First-principles data

Q: What does ωB97M-V/SMD//B3LYP-D4 give for the second transition state in the aqueous cleavage of the Si-O bond of Si(OH)3-OH by F⁻ (1 further explicit water, etchant at 1 mol/L, associative path; at this point: Si-O breaks and H transfer)?
A: The Si-O Wiberg bond order (bond to the leaving group) is 0.16, the intrinsic atomic orbital charge on the central Si is 1.96 e and the intrinsic atomic orbital charge on the leaving O is -1.00 e.